Simulation summary

a-InGaZnO$_{4}$ (low density, 5.53 g/cc), Zn atom (neighbours O at 1.94, 1.99, 2.01 and 2.02 Å; nearest metal Zn at 2.92 Å; 2.48 Å from the defect) at interstitial H (charge 0; as H on metal; nearest metals Zn at 1.8 Å, Zn at 1.8 Å, Zn at 2.5 Å, Zn at 2.6 Å and Ga at 2.8 Å)
functional: LAK on r²SCAN geometries
remark: a learned potential made the glass; the structure isn't a minimum in HSE06; the isotropic part lacks core polarization; this form is never the stable one in HSE06
isotropic ⁶⁷Zn hyperfine coupling: -6.1 MHz
principal ⁶⁷Zn hyperfine value (smallest in size): -5.2 MHz
principal ⁶⁷Zn hyperfine value (middle in size): -6.1 MHz
principal ⁶⁷Zn hyperfine value (largest in size): -6.8 MHz

amorphous Ga-Zn mixed oxide with a molar Ga-to-Zn ratio of 1:5, Zn atom (neighbours O at 1.78, 1.81 and 2.46 Å; nearest metal Zn at 2.83 Å; 2.32 Å from the defect) at an O vacancy (charge +1; the missing O was bonded to 1 Ga and 2 Zn; nearest metals Ga at 1.7 Å, Zn at 1.9 Å, Zn at 2.3 Å, Zn at 3.3 Å and Zn at 3.6 Å)
functional: LAK on r²SCAN geometries
remark: not checked against measurements; a learned potential made the glass; the structure isn't a minimum in HSE06; the isotropic part lacks core polarization; this form is never the stable one in HSE06
isotropic ⁶⁷Zn hyperfine coupling: -21.5 MHz
principal ⁶⁷Zn hyperfine value (smallest in size): -19.5 MHz
principal ⁶⁷Zn hyperfine value (middle in size): -20.3 MHz
principal ⁶⁷Zn hyperfine value (largest in size): -24.6 MHz